{"compound": "Ba2NiIrO6", "space_group": "R-3m", "method": "DFT (r2SCAN)", "ρ [g/cm3]": 7.62, "signed distance to the hull of all other phases (positive above) [meV per atom]": 15, "cohesive energy (E_coh) [eV atom⁻¹]": 5.20}
{"compound": "FeGeSi", "space_group": "Cmce", "method": "DFT (r2SCAN)", "ρ [g/cm3]": 6.58, "signed distance to the hull of all other phases (positive above) [meV per atom]": 167, "cohesive energy (E_coh) [eV atom⁻¹]": 4.42}